Computed values

Within BEEF-vdW, LaPtAs in I41md is found to have a mean atomic volume of 23.3 Å³ per atom.

Sr$_2$UNiO$_6$ (strontium uranium nickel oxide) in Fm$\bar{3}$m was studied in HSE12s, where its mean atomic volume equals 13.5 Å³ per atom.